Computed values

| Compound | Space group | Case | measured | Method | Remark | Result |
|---|---|---|---|---|---|---|
| NbPt3S4Se4 | P-6m2, No. 187 | - | - | rev-vdW-DF2 | - | density of states within about 0.4 eV of the Fermi energy 0.616 states/eV per atom |
| Ag3InAl2Se6 | I-4, No. 82 | - | - | HSE06 | - | mean atomic volume 26 Å^3/atom |
| ordered Mg0.2Cd0.8S0.2Se0.8 | R3m, No. 160 | lattice fixed to that of MgZn4SSe4 | - | r2SCAN | - | calculated minimum direct energy gap 1.719 eV |
| VTiAs2 | Pmc21 | - | - | PBEsol | - | bulk modulus B 131 GPa |
| PdAg5 | Cmmm | - | - | PBEsol | - | density of states within about 0.2 eV of the Fermi energy 0.265 states/eV per atom |
| RhCu4Al5 | C2/m, No. 12 | under biaxial strain of +4.5% in the (010) plane | - | HISS | - | density of states within about 0.2 eV of the Fermi energy 0.223 states/eV per atom; E(ε) − E(0) 39.35 meV per atom; avg. in-plane stress (+ = tension) 8.743 GPa |
| Ag2SnSSe2 | Cmc21 | +2.25% shear strain between [010] and [100] | - | PET-MAD-S 1.6 (machine-learned potential) | - | E(ε) − E(0) 0.280 meV per atom; shear stress 0.150 GPa |
| ordered HgS0.4Te0.6 | I-4m2, No. 119 | - | - | PBEsol | - | arithmetic mean of the Voigt and Reuss shear moduli 12.64 GPa; Young's modulus (Voigt–Reuss–Hill average) 34.82 GPa; elastic constant C11 73.16 GPa; elastic constant C12 29.28 GPa; elastic constant C13 41.84 GPa; elastic constant C33 55.75 GPa |
| L12 PtNi3 | - | [110]–[001] shear strain: +1.2% | - | WC | - | density of states within about 0.2 eV of the Fermi energy 1.655 states/eV per atom; average band velocity magnitude at EF 2.511 10⁵ m/s; spin polarisation in the vicinity of the Fermi level -59.79 %; maximum local spin moment 0.670 Bohr magnetons; E(ε) − E(0) 0.745 meV per atom; shear stress 1.677 GPa |
| Cr2GaC MAX phase | P63/mmc, No. 194 | under biaxial strain of -3% in the (0001) plane | - | revTPSS | - | mean atomic volume 10 Å^3/atom |
| WMnFeZn | F-43m, No. 216 | - | - | PBEsol | - | density 12.26 g cm⁻³; mean nearest-neighbor separation 2.511 Å; lattice parameter a 5.799 Å; Zn-site bond length averaged over the 8 nearest neighbours 2.511 Å |
| NbVReMoB4 | Amm2, No. 38 | under biaxial strain of -0.5% in the (100) plane | - | r2SCAN | - | longest Re–neighbour distance in the first coordination sphere 2.419 Å; εzz (z normal to the (100) plane) 0.340 % |
| NiV2S4 | C2/m, No. 12 | lattice fixed to that of NiAl2S4 | - | r2SCAN | doubtful: the cells may be in different spin or electronic states, so their differences needn't come from the stated change | net magnetic moment μ 0.6 μB per atom |
| Ta3W2Co | Cmmm | - | - | BEEF-vdW | doubtful: it includes the strain energy of another functional's geometry | formation energy from the elements -0.1 eV per atom |
| lonsdaleite Ge | - | under biaxial strain of +1.5% in the (11-20) plane | - | HSE12s | - | calculated electronic band gap 0.4 eV |
| Zr2TiV6Mn3 | Immm, No. 71 | -0.5% [001] uniaxial strain | - | r2SCAN | - | mean atomic volume 14 Å^3/atom |
| LiSn2Cl5 | P1 | - | - | HSE06 | - | me* 0.64 m_0 |
| CoCrS2Br2 | - | freestanding sheet, uniaxial ε = +1% along the shortest lattice translation | - | LDA | - | ionization potential (IP) 5.7 eV |
| C2H6Hg | P21/c | at 2 GPa | - | PBEsol+D3(BJ) | - | direction-averaged hole mass mh (harmonic mean) 1.377 m_0 |
| TiFeCoSi | P42/mmc, No. 131 | - | - | OFR2 | doubtful: it includes the strain energy of another functional's geometry | energy per atom referenced to the F-43m atomic arrangement 125.8 meV per atom |
| VCo2Pb | Fm-3m, No. 225 | - | - | r2SCAN | - | formation energy from the elements 0.3 eV per atom |
| CrIr7 | Fm-3m | - | - | HSE06 | - | calculated electronic band gap 0.0 eV |
| MgZnSi | P63/mmc, No. 194 | - | - | HSE06 | - | bulk modulus B 63 GPa |
| Cs2PbF6 | Fm-3m, No. 225 | - | - | SevenNet-l3i5 (machine-learned potential) | - | mean atomic volume 23 Å^3/atom |
| CuAg3V4O12 | Immm, No. 71 | under biaxial strain of +3% in the (001) plane | - | PBEsol | doubtful: the average over energy may be far from the value at the Fermi level itself, and can even change the other way | density of states within about 0.4 eV of the Fermi energy 0.423 states/eV per atom |
| Pd2PtNiSi4 | Amm2, No. 38 | - | - | r2SCAN | - | density of states within about 0.2 eV of the Fermi energy 0.234 states/eV per atom |
| HfZr2GeS8 | C222, No. 21 | - | - | HSEsol | - | calculated electronic band gap 1.1 eV |
| Ti6CrAl5 | P2/m | - | - | r²SCAN-L | doubtful: it includes the strain energy of another functional's geometry | formation energy from the elements -0.3 eV per atom |
| Ag2O | R-3m, No. 166 | under biaxial strain of +3.6% in the (0001) plane | - | r2SCAN | - | εzz (z normal to the (0001) plane) -4.118 % |
| ZrPtS4 | C2/m, No. 12 | - | - | r²SCAN+D3(BJ) | - | mean atomic volume 21 Å^3/atom |
| V3Ge | Cmcm, No. 63 | - | V3Ge (cubic, Pm-3n): formation enthalpy = -141.2 kJ/mol (298 K) | PET-OMAD-S (machine-learned potential) | - | formation energy from the elements -0.3 eV per atom |
| C10H10Br2CdN6O2 | P-1, No. 2 | - | - | rVV10 | - | density 2.451 g cm⁻³; mean nearest-neighbor separation 1.292 Å; lattice parameter a 3.873 Å; lattice parameter b 6.558 Å; cell parameter along the c axis 14.26 Å; Br-site bond length averaged over the 6 nearest neighbours 2.824 Å |